Computed values

Ru(10-11) (P6_3/mmc) with a Ni2Si(100) (Pnma) overlayer was studied in r²SCAN+rVV10, where its work of separation per unit area equals 4.58 J m-2, its minimum atom–atom distance between film and substrate equals 2.28 Å and its Φ(Ni2Si) − Φ(Ru) equals -0.410 eV.